compound, symmetry, case, theory, conduction-band effective mass [m_e]
C10H6O6, C2/c, at 6 GPa, HSE06+D3(BJ), 1.96
orthorhombic ZrSi3C4, #38, -, MN15-L, 0.43